Computed values

1. HgCd2Te3 (P3m1, No. 156): r2SCAN mean atomic volume 35 Å³ per atom
2. zinc cyanamide (ZnCN2) (I-42d, No. 122), (110) surface: r2SCAN+rVV10 ionisation energy 6.3 eV